compound & symmetry & case & theory & remark & result \\
\hline
Ta7W & No. 65 & - & EAM (force field) & - & softest optical mode frequency at q = 0 (negative if unstable) 86.94 1/cm \\
Na2CdSnBr6 & No. 146 & - & PBEsol & - & softest optical mode frequency at q = 0 (negative if unstable) 45.26 1/cm; one-third of the trace of the high-frequency dielectric tensor 4.435; mean long-wavelength refractive index 2.106 \\
Zr3GeO8 & I-42m & - & r²SCAN & - & softest optical mode frequency at q = 0 (negative if unstable) 133.5 1/cm; average κ_L at 300 K 4.644 W m⁻¹ K⁻¹; c-axis κ_lat at 300 K 4.261 W m⁻¹ K⁻¹; mean phonon thermal conductivity κ_ph at 300 K, excluding phonon-isotope scattering 4.672 W m⁻¹ K⁻¹ \\
luzonite-type In0.25Ga0.75P & No. 215 & - & PBEsol & - & softest optical mode frequency at q = 0 (negative if unstable) 79.51 1/cm; average κ_L at 300 K 55.52 W m⁻¹ K⁻¹; mean phonon thermal conductivity κ_ph at 300 K, excluding phonon-isotope scattering 58.38 W m⁻¹ K⁻¹ \\
W2Al & I4/mmm & on the lattice of V2Al & rev-vdW-DF2 & - & softest optical mode frequency at q = 0 (negative if unstable) 168.5 1/cm \\
CdSnTeO6 & P312 & - & BEEF-vdW & - & softest optical mode frequency at q = 0 (negative if unstable) 104.0 1/cm \\
LaIrZn & No. 187 & ε_[1-100] = +0.8%, uniaxial & r²SCAN & - & softest optical mode frequency at q = 0 (negative if unstable) 60.97 1/cm \\
MgHg2ZnTe4 & No. 156 & [11-20]–[0001] shear strain: +2.25% & r²SCAN & - & softest optical mode frequency at q = 0 (negative if unstable) 17.78 1/cm \\
BaMgAg2V2O8 & No. 147 & ε_[1-100] = +2.25%, uniaxial & HSE12s & - & softest optical mode frequency at q = 0 (negative if unstable) 42.69 1/cm \\
Sr2PtSe & No. 123 & - & PET-MAD-S 1.6+D3(BJ) (machine-learned potential) & - & softest optical mode frequency at q = 0 (negative if unstable) 43.45 1/cm \\
WPd2 & No. 71 & - & EAM (force field) & - & softest optical mode frequency at q = 0 (negative if unstable) 82.97 1/cm \\
Cu3AsSe3S & No. 160 & under 4 GPa & r²SCAN & doubtful & softest optical mode frequency at q = 0 (negative if unstable) 59.02 1/cm \\